{"compound": "AcB2C2", "space_group": "I4/mcm", "method": "r²SCAN", "net magnetization [μB per atom]": 0.00}
{"compound": "NbTe3", "space_group": "P2_1/m", "method": "r2SCAN+rVV10", "net magnetization [μB per atom]": 0.00}
{"compound": "Ir3Zn2Ge", "space_group": "P4/nmm", "method": "r²SCAN", "net magnetization [μB per atom]": 0.00}
{"compound": "Na4O(O2)", "space_group": "P2/m", "method": "r2SCAN+rVV10", "net magnetization [μB per atom]": 0.00}